First-principles data

When triclinic C10H6N2O4 (P-1) is calculated with r²SCAN+rVV10, the formation energy from the elements is -0.06 eV/atom. We ran r2SCAN on tetragonal Au4Mg2Ca (I4/mmm) and found that its bulk modulus is 85 GPa.